Calculated properties

Compound & Symmetry & System & Method & Remark & Result \\
\hline
carbon at an interstitial site near the interface of nitrided SiO$_{2}$ with the polar basal faces of 4H-SiC & - & 5.4 Å into the 4H-SiC from interface 2, the C face, (000-1), of 4H-SiC against nitrided SiO2, bonded to 1 C + 2 Si at charge +2, bonded to 4 Si at charge -2, Fermi level at the VBM of 4H-SiC, against graphite & HSE & one site in one model; the defect moves or rebonds away from this site; its depth differs with its charge; not checked against measurements & defect formation energy in charge state -2 12.10 eV \\
the gas-phase protolysis SiH2FN(CH3)2 + HF → SiHF2N(CH3)2 + H2 & - & - & PBE0-D3(BJ)//ωB97X-D3(BJ) & - & enthalpy change of the reaction at 298 K -137.1 kJ mol⁻¹ \\
otherwise clean Si0.5Ge0.5(001)-2×1, strained to the lattice of Si (−2.0%) & - & reaction Ge2H5* → GeH2* + GeH3* (decomposition of an adsorbed fragment; the group's GeH3 moves to a surface Si atom that is three or more bonds from its site, and its Ge atom bonds to a surface Ge atom that is two bonds from its site) at the two atoms of one dimer (Si-Ge2H5 and Si-H), 2.36 nm² cell & RPBE//r2SCAN+rVV10 & not checked against measurements; a bare dimer is flat rather than buckled in some state; one random arrangement of the alloy; the surface rearranged as it relaxed & reaction energy into the product at the optimal site identified -0.53 eV \\
amorphous InGaZnO4 & - & Ga atom (bonded to 4 O; 3.89 Å from the defect) at an O vacancy (charge +2; the missing O was bonded to 1 In and 2 Zn; nearest metals Zn at 2.0 Å, In at 2.2 Å, Zn at 2.4 Å, Ga at 2.7 Å and Ga at 2.7 Å) & LAK on r2SCAN geometries & such values missed their lab check; a learned potential made the glass & gallium-71 quadrupolar coupling C_Q 9.4 MHz \\
aqueous-phase scission of the gallium–antimony bond in GaCl$_{2}$(H$_{2}$O)-SbH$_{2}$ (a molecular model for GaSb) by H$_{3}$PO$_{4}$ & - & extra explicit waters: 3, etchant: 1 M, path: new group binds to the metal first & ωB97M-V/SMD//B3LYP-D4 & this method missed its lab check; includes the metal's uptake of water; the metal may hold too few waters & electronic energy of the reactant complex relative to the isolated reactants -58.3 kJ mol⁻¹; electronic energy of the first transition state relative to the separated reactants (Ga-O forms, Ga-O breaks and 2 H transfers) -18.2 kJ/mol; electronic energy of INT1 (scissile bond intact, new group other than water bound to the metal) relative to the isolated reactants -78.4 kJ mol⁻¹; ΔE(TS2, 2 H transfers) relative to separated reactants 11.9 kJ mol⁻¹; ΔE$_{elec}$ (separated reactants → Int2, bond intact, new metal-bound group other than H2O) -28.1 kJ mol⁻¹; electronic energy of the third transition state relative to the separated reactants (Ga-O forms and Ga-Sb breaks) -10.2 kJ/mol \\
AlGaSb$_{2}$ & P-4m2, #115 & As at an interstitial site (As$_\text{i}$), alloy with an ordered atomic arrangement & r2SCAN+rVV10 & - & closest arsenic–gallium distance, charge state +1 2.36 angstrom; closest arsenic–gallium distance, charge state 0 2.42 angstrom; closest arsenic–gallium distance, charge state -1 2.39 angstrom \\
an extra Ag atom in amorphous HfO2 & - & charge +2, Fermi level at mid-gap, mean over cells' lowest sites & DD-PBE0 on r2SCAN geometries & not checked against measurements; a learned potential made the glass; charge or spin leaves the guest in some cells; the glass settled further in some cells & solution energy with a gas-phase Ag atom as reference 0.87 eV \\
homogeneous gas-phase protolytic reaction between Al(NH$_{2}$)$_{2}$Cl and NH$_{3}$ producing Al(NH$_{2}$)$_{3}$ and HCl & - & - & r2SCAN-D4//ωB97X-D3(BJ) & - & enthalpy change of the reaction at 298 K 82.4 kJ mol⁻¹ \\
adsorbate-free CoSi$_{2}$(111) cut to expose an intact Si-Co-Si sandwich layer & - & F atom (bonded to Ta; one of 3 alike) of intact adsorbed TaF5, coverage = 0.91/nm2 & r2SCAN+rVV10 & partly dissociated, with a bond stretched by over 18% & r(F-Ta) 1.85 angstrom; perpendicular height above the outermost heavy atom of the adsorbate-free substrate 2.7 angstrom \\
reaction Rh(EtCp)(chd)* → Rh(EtCp)* + chd* on Rh(211) & - & chd: 1,3-cyclohexadiene & harmonic transition-state theory on rev-vdW-DF2 & this method missed its lab check on barriers; an adsorbate's ring lies on the surface, and has nearly left its metal; DFT didn't follow the whole path & 200 °C forward rate constant, log10(k/s⁻¹) 12.4; 300 °C forward rate constant, log10(k/s⁻¹) 12.6; 400 °C forward rate constant, log10(k/s⁻¹) 12.8; log10 of the reverse rate coefficient in s⁻¹ per surface site at 300 °C, for unit coverages of the reacting species -2.5 \\
α-AlF3(01-12) at its sixfold site & - & top Al atom (originally bonded to 6 F) carrying 1 CH3COO (the surface has 1 F fewer), 1.92 nm² cell & r2SCAN+rVV10 & - & Bader partial charge on the aluminum atom 2.65 e; Σq_Bader over the ligands -0.83 e; Al atom outward displacement -0.13 angstrom; bond length from the Al atom to its nearest bonded surface atom 1.79 angstrom; no. of Al-surface bonds left 5 \\
Al-site Zn at the [001] symmetric tilt Σ5 (310) boundary in the L1₂ intermetallic Al$_{3}$Sc & - & Γ = 1/1.06 atoms/nm² & r²SCAN & not checked against measurements & min E$_{seg}$ vs. substitutional solute in bulk Al$_{3}$Sc (E$_{seg}$ < 0: segregation favored) -0.27 eV \\